Calculated properties

crystal, symmetry, case, functional, remark, result
AlGa3PAs3, "P3m1, trigonal", -, PBEsol+SOC, -, hole mass (harmonic mean over directions) 0.148 m_e
CdAg2GeSe3Te, "Cm, monoclinic", +0.5% uniaxial strain along [100], HSE, -, volume 28.0 Å³ per atom
PtVS4, "P-3m1, trigonal", -, rev-vdW-DF2, -, magnetic moment 0.18 μB per atom
Al2BiSbO8, Immm, -, r²SCAN, -, volume 10.7 Å³ per atom
Pd3MnTi4, "P4/mmm, tetragonal", -, r²SCAN+rVV10, -, volume 14.7 Å³ per atom
InAlB2P4, P3m1, -4.5% biaxial strain in the (0001) plane, SCAN+rVV10, -, volume 15.6 Å³ per atom
Sc4SSe5, "C2/m, monoclinic", "+2.4% uniaxial strain along [100], other dimensions held", GGA-PBEsol, -, "energy relative to the unstrained cell 3.983 meV/atom; uniaxial stress, positive in tension 2.510 GPa"
C4H20B4I2N2O6, P-1, at 3 GPa, rev-vdW-DF2, doubtful, electron effective mass 7.33 electron masses